Simulation summary

4H-SiC (P63mc), Ba on Si's site, 4H polytype, quasi-cubic (k) Si site, charge -2, no free-carrier scattering, averaged over directions
functional: r2SCAN + T-matrix and Boltzmann transport
remark: this method missed its lab check on dopants that give free carriers; the defect's scattering is probably a little low; rough, as it's largely extrapolated to long waves
κ_L at 300 K with 1 × 10²¹ defects/cm³: 36.8 W/(m·K)